Simulation summary

1. gaseous HfCl2(NH3), name: amminedichlorohafnium: binary-encounter-Bethe (BEB) theory on Hartree-Fock orbitals with an ωB97M-V threshold (remark: not checked against measurements; Hartree-Fock's electronic state may differ from DFT's; spin-contaminated) total electron-impact ionization cross section at 8 eV 0.740 Å², total electron-impact ionization cross section at 10 eV 1.60 Å², total electron-impact ionization cross section at 12 eV 2.28 Å², total electron-impact ionization cross section at 15 eV 4.35 Å², total electron-impact ionization cross section at 20 eV 7.68 Å², total electron-impact ionization cross section at 30 eV 11.8 Å²
2. hydroxylated α-cristobalite SiO2(101) with 4.9 single silanols per nm², reaction O-Zr(C5H5)(NMe2)2* + H → O-Zr(C5H5)(NMe2)* + HNMe2 (ligand's removal by a hydrogen atom; following O-H* + ZrCp(NMe2)3 → O-Zr(C5H5)(NMe2)2* + HNMe2; the grafted Zr is bonded to one O of the surface), A = 1.63 nm² per surface cell: rev-vdW-DF2//r²SCAN+rVV10 (remark: not checked against measurements; the surface has already gained unpaired spins) adsorption energy before reaction (negative if bound) -0.65 eV